Simulation summary

Crystal  Space group  Case  Method  Remark  Result
a-In–Ga–Zn–O with cation ratio In:Ga:Zn = 1:3:2  -  O atom (bonded to 1 In, 1 Ga and 1 Zn; 3.25 Å from the defect) at interstitial H (charge -1; as a hydroxyl; nearest metals Zn at 2.7 Å, Ga at 2.7 Å, Ga at 2.9 Å, In at 2.9 Å and Ga at 3.2 Å)  HSE06 on r2SCAN geometries  such values missed their lab check; a learned potential made the glass; metals trap two of the electrons, and in HSE06 such forms are almost never as stable as charge +1  NQCC C_Q for ¹⁷O 5.27 MHz
Ir-Al compound IrAl  Pm-3m  Br interstitial defect, P_HBr = P_H2 = 1 bar, solid solution only, compounds not considered  r2SCAN  not checked against measurements; the real crystal is probably full of vacancies, unlike this ideal one; the small cell strains the interstitial, raising its energy  log10 of the bromine solubility (atoms per host atom) at 100 °C -162.5; log10 of the bromine solubility (atoms per host atom) at 400 °C -92.1; log10 of the bromine solubility (atoms per host atom) at 800 °C -59.4
reaction of NbF5 with CH3SH to form Nb(CH3S)F4 and HF in the gas phase  -  -  ωB97M-V//ωB97X-D3(BJ)  this method missed its lab check on transition metals' reaction enthalpies  molar reaction enthalpy ΔrH at T = 298 K 58.7 kJ mol⁻¹; Gibbs free energy of the products relative to the reactants at 100 °C and 1 bar 63.5 kJ mol⁻¹; Gibbs free energy of the products relative to the reactants at 200 °C and 1 bar 64.8 kJ mol⁻¹; Gibbs free energy of the products relative to the reactants at 300 °C and 1 bar 66.0 kJ mol⁻¹; Gibbs free energy of the products relative to the reactants at 400 °C and 1 bar 67.1 kJ mol⁻¹
a-In–Ga–Zn–O with cation ratio In:Ga:Zn = 10:1:1  -  O atom (bonded to 1 In and 2 Ga at 1.87 to 2.07 Å), quenched sample no. 6, free of defects  HSE06 on r2SCAN geometries  such values missed their lab check; a learned potential made the glass  NQCC C_Q for ¹⁷O 6.13 MHz